We ran r²SCAN on Sn3SeTe2 (P-3m1, trigonal) (uniaxial strain ε = -1% along [0001]) (remark: without LO-TO splitting) and found that its highest zone-center phonon frequency is 142 cm-1. We ran PET-OMAD-S (machine-learned potential) on ScAl4N5 (Imm2) and found that its volume is 11.2 Å³/atom.